Task: estimate the HSE06 hybrid DFT result for LuSc3N2O3 in Cm, no. 8 (remark: doubtful: it includes the strain energy of another functional's geometry).
Answer: ΔE_mix vs. C2/m Lu4N2O3 and C2/m Sc4N2O3 13.38 meV/atom